r²SCAN+rVV10 gives a free-standing (101) film of 5 cation layers cut from tetragonal (P42/nmc) Hf0.5Zr0.5O2 (indexed on a 3.6 × 3.6 × 5.2 Å cell, Hf and Zr in alternate planes, with 1 H2O taken up on each face per 45 Å² cell) (remark: not checked against measurements; sensitive to the arrangement of H) a relative change in interlayer spacing from the bulk value for cation layers 1 and 2 (layer 1 at the face with the higher vacuum level) of -0.6 %, a relative change in interlayer spacing from the bulk value for cation layers 2 and 3 (layer 1 at the face with the higher vacuum level) of 0.1 %, a relative change in interlayer spacing from the bulk value for cation layers 3 and 4 (layer 1 at the face with the higher vacuum level) of 0.0 % and a relative change in interlayer spacing from the bulk value for cation layers 4 and 5 (layer 1 at the face with the higher vacuum level) of -0.4 %.
r²SCAN+rVV10 predicts that a polar o-phase (Pca21) HfO2 (111) film with 5 layers of metal ions and vacuum on both sides (polarization along c, 2 OH⁻ adsorbed on the positive surface and 2 H⁺ on the negative surface per 45 Å² cell) (remark: not checked against measurements) has a deviation of the cation interplanar spacing d_1,2 from its bulk value (planes indexed from the surface with positive polarization charge) of -0.8 %, a deviation of the cation interplanar spacing d_2,3 from its bulk value (planes indexed from the surface with positive polarization charge) of -2.6 %, a deviation of the cation interplanar spacing d_3,4 from its bulk value (planes indexed from the surface with positive polarization charge) of -2.5 % and a deviation of the cation interplanar spacing d_4,5 from its bulk value (planes indexed from the surface with positive polarization charge) of -0.7 %.